Calculated properties

Ta2Mo4B3C (No. 38) | r²SCAN | mean distance from C to its nearest neighbour 1.946 Å